Computed values

InY6As2Te3 (space group C2/m); r2SCAN+rVV10; DOS at EF: 0.31 per eV per atom
BaPtAg intermetallic (space group P-6m2); DFT (r2SCAN); DOS at EF: 0.32 per eV per atom
cesium magnesium palladium fluoride (Cs2MgPd3F12) (space group R-3m); DFT (r2SCAN); DOS at EF: 0.063 per eV per atom
ruthenium vanadium telluride (RuV2Te6) (space group C2/c); r2SCAN+rVV10; DOS at EF: 0.29 per eV per atom
Sr3Zn4Al4 intermetallic (space group I-43m); DFT (r2SCAN); DOS at EF: 0.40 per eV per atom
CoZn3 intermetallic (space group I4/mmm); DFT (r2SCAN); DOS at EF: 0.14 per eV per atom
Mg3Ag2Al7 (space group R-3m); DFT (r2SCAN); DOS at EF: 0.32 per eV per atom
UFe8Al4 (space group I4/mmm); DFT (r2SCAN); DOS at EF: 0.58 per eV per atom
TiV6Ga intermetallic (space group Amm2); DFT (r2SCAN); DOS at EF: 0.84 per eV per atom
strontium magnesium tantalum oxide (Sr2MgTaO6) (space group Fm-3m); DFT (r2SCAN); DOS at EF: 0.33 per eV per atom
La2AgZn3Sn4 (space group P-4m2); DFT (r2SCAN); DOS at EF: 0.25 per eV per atom
Ti2PdSn intermetallic (space group P4/mmm); DFT (r2SCAN); DOS at EF: 0.56 per eV per atom
niobium molybdenum boride (Nb4Mo11B20) (space group Immm); DFT (r2SCAN); DOS at EF: 0.37 per eV per atom
scandium rhodium phosphide (ScRhP) (space group P-62m); DFT (r2SCAN); DOS at EF: 0.62 per eV per atom
Sc4TaIr5 (space group P4/mmm); DFT (r2SCAN); DOS at EF: 0.50 per eV per atom
YAu3Al3 intermetallic (space group P21/m); DFT (r2SCAN); DOS at EF: 0.36 per eV per atom
RhIr6Pt (space group P4/mmm); DFT (r2SCAN); DOS at EF: 1.09 per eV per atom
platinum gallium silicide (Pt2GaSi2) (space group P63/mmc); DFT (r2SCAN); DOS at EF: 0.27 per eV per atom
barium scandium platinum arsenide (Ba2ScPt7As3) (space group I-4m2); DFT (r2SCAN); DOS at EF: 0.38 per eV per atom
cerium nickel arsenide (Ce2Ni12As7) (space group P-6); DFT (r2SCAN); DOS at EF: 0.60 per eV per atom
vanadium iron ruthenium germanide (VFeRuGe) (space group F-43m); DFT (r2SCAN); DOS at EF: 0.37 per eV per atom
Nb2Rh3In intermetallic (space group P4/mmm); DFT (r2SCAN); DOS at EF: 0.72 per eV per atom
Ba2AgBi3 intermetallic (space group Pmm2); r2SCAN+rVV10; DOS at EF: 0.34 per eV per atom
barium zinc gallium germanide (Ba2ZnGa3Ge4) (space group P-4m2); DFT (r2SCAN); DOS at EF: 0.22 per eV per atom
lanthanum palladium germanide (La2Pd2Ge3) (space group Cmcm); DFT (r2SCAN); DOS at EF: 0.44 per eV per atom
CaAgAu2 (space group Pmmn); DFT (r2SCAN); DOS at EF: 0.28 per eV per atom
Ce2RhIn8 (space group P4/mmm); DFT (r2SCAN); DOS at EF: 0.51 per eV per atom
HfTaB3 (space group Cmcm); DFT (r2SCAN); DOS at EF: 0.14 per eV per atom
MgIn3Sn2 intermetallic (space group Cmmm); DFT (r2SCAN); DOS at EF: 0.43 per eV per atom
YTiAu4 (space group P4/mmm); DFT (r2SCAN); DOS at EF: 0.38 per eV per atom
WNiRhPt3 (space group Cmcm); DFT (r2SCAN); DOS at EF: 0.73 per eV per atom
V6Cr3Mn intermetallic (space group P21/m); DFT (r2SCAN); DOS at EF: 0.74 per eV per atom